Computed values

RPBE ΔSCF on r2SCAN+rVV10 geometries predicts that a surface Ti atom (bonded to 3 O, and to O and N of the adsorbate; 0.8 Å above the adsorbate-free surface's top heavy atom) beside intact adsorbed NO on O-terminated TiN(111) (1 ML of O on the sites of the next N layer, with H on one third of the O atoms) (θ = 1.08 nm⁻²) (remark: its lab check passed, but had no case like this; an idealized termination; its calibration, in a metal, may not carry over; a bond of the surface opens) has a core-level Ti 2p3/2 binding energy (from the Fermi level, calibrated to one measured line) of 455.93 eV.

PBEsol ΔSCF on r2SCAN+rVV10 geometries predicts that a surface Ti atom (bonded to 4 Si, and to O of the adsorbate; 0.2 Å above the adsorbate-free surface's top heavy atom) beside reacted O3 (split into 3 × O (on Si and Ti)) on clean (001)-oriented C54 TiSi2 surface (θ = 0.64 nm⁻²) (remark: its lab check passed, but had no case like this; the thin slab distorts; the surface is metastable, as it has a lower form; its calibration, in a metal, may not carry over; other products may be lower) has a core-level Ti 2p3/2 binding energy (from the Fermi level, calibrated to one measured line) of 454.42 eV.

r2SCAN ΔSCF gives a Ti atom (bonded to 5 N at 2.05 to 2.13 Å and 1 O at 2.12 Å; bonded to the added O; 2.2 Å into the electrode from the electrode's outer plane) at O on N's site (in the electrode's outer plane) in a stack of m-HfO2(010) with TiN(001) top and bottom electrodes (remark: atoms' shifts narrowly missed their lab check; one small model of the interface; the stack has a lower, rebuilt form) a core-level Ti 2p3/2 binding energy (from the Fermi level, calibrated to one measured line) of 454.98 eV and a core-level Ti 2p binding-energy shift (relative to the mean line inside the electrode without the defect) of -0.11 eV.

HSE06 ΔSCF on r2SCAN+rVV10 geometries predicts that a Ti atom (in C9H21O3Ti; bonded to 3 O, and to 2 O of the surface) of the adsorbed product of the step O-H* + Ti(OiPr)4 → O-Ti(OiPr)3* + iPrOH on hydroxylated anatase TiO2(001) surface (4.7 terminal OH/nm²) (θ = 0.78 nm⁻²) (remark: its lab check passed, but had no case like this; the real surface's full reconstruction is left out; its calibration, in a metal, may not carry over; the product may have lower forms; less sure for a transition metal in a compound) has a core-level Ti 2p3/2 binding energy (from the vacuum level of the adsorbate-free surface, calibrated to one measured line) of 462.72 eV.